Computed values

We ran rVV10 on a Re-for-Ge substitution (ReGe) in germanium disulphide (GeS₂) [P4₂/nmc] (1-in-8 replacement) (remark: doubtful) and found that its net spin moment of the cell is 0.104 μB and its largest spin moment on one atom is 0.050 μB.

We ran MACE-MPA-0 (machine-learned potential) on the (100) facet of RhRu₃ [Imm2] (6.7 Å thick) and found that its surface energy is 2.99 J/m².

When the (101̄0) facet of manganese monogermanide (MnGe) [P6/mmm] (11.6 Å thick) is calculated with r²SCAN+rVV10, the work function is 4.53 eV.

We ran r²SCAN on PtPd4InGe [P4/mmm] and found that its lattice constant a is 4.012 Å and its lattice constant c is 7.028 Å.

We ran PET-OMat-S (machine-learned potential) on Ge₃Ni₂Zr [I4/mmm] and found that its lowest optical phonon at the zone centre (negative if imaginary) is 58.23 cm⁻¹.

We ran BLYP on Cd₄HgS₃Te₂ [Cm] (remark: doubtful: the gap is so narrow that the bands may be inverted) and found that its electron effective mass is 0.05 electron masses.

When Au substituting for Co in VCo3 [Pm-3m] (1 in 24) is calculated with r²SCAN+rVV10, the density of states within about 0.4 eV of the Fermi level is 0.802 states/eV per atom.

We ran GGA-PBEsol on a Sn-for-As substitution (SnAs) (next to 2 Hf and 4 La) in As₅HfLa₄ [I4] (1-in-15 replacement) and found that its density of states within about 0.4 eV of the Fermi level is 0.256 states/eV per atom.

We ran vdW-DF-C09 on the (001) surface of BiGaO3 [P21/c] (7.5 Å film) (remark: doubtful: it includes the strain energy of another functional's geometry) and found that its surface energy is 0.66 J/m².

When a (101̄0)-cut slab of Cu₂LaMg (with a thickness of about 8 Å) is calculated with HSE03, the density of states within about 0.2 eV of the Fermi level is 0.634 states/eV per atom.

We ran r²SCAN on the (110) facet of Mo₄NbW₂ [Fmmm] (5.1 Å thick) and found that its surface energy is 3.22 J/m².

We ran r²SCAN on the (001) surface of Tl2TiCl2Br4 [C2/m] (11.7 Å film) and found that its surface energy is 0.07 J/m².